DFT results

When NiTi3Hf3Sb2 (P-62m, hexagonal) is calculated with DFT-r2SCAN, the formation energy per atom is -0.53 eV/atom. We ran DFT-r2SCAN on PtMg2SrGe (I4mm, tetragonal) and found that its formation energy per atom is -0.70 eV/atom. When RuCoTa (P6_3/mmc, hexagonal) is calculated with DFT-r2SCAN, the abs(m_spin) on Co (SOC) is 0.38 μ_B. We ran r2SCAN with spin–orbit coupling on NiK2Te2 (Immm, orthorhombic) and found that its electronic band gap at the r2SCAN+SOC level is 0.62 eV. When GaAuAg14 (Amm2, orthorhombic) is calculated with DFT-r2SCAN, the minimum Ag–Ag interatomic distance is 2.87 Å, the Ag–Ga nearest-neighbor distance is 2.88 Å and the Au–Ga nearest-neighbor distance is 2.88 Å. We ran DFT-r2SCAN on Ni4NbGe2 (P4_2/mnm, tetragonal) and found that its Vzz at the Nb nucleus is 2.73 ×10²¹ V/m², its Nb quadrupolar asymmetry parameter ηQ is 0.36, its unsigned quadrupole coupling constant (QCC) of Nb is 21.1 MHz, its highest NQR transition frequency for Nb is 3.48 MHz, its Vzz at the Ni nucleus is 1.18 ×10²¹ V/m² and its Ni quadrupolar asymmetry parameter ηQ is 0.43. When Ba3Sr2In2 (R-3m) is calculated with DFT-r2SCAN, the avg. Bader charge (Ba) is 0.88 e, the avg. Bader charge (Sr) is 1.18 e and the avg. Bader charge (In) is -2.51 e. When CoB (Pnma) is calculated with DFT-r2SCAN, the minimum B–B interatomic distance is 1.84 Å and the Co–B nearest-neighbor distance is 2.06 Å.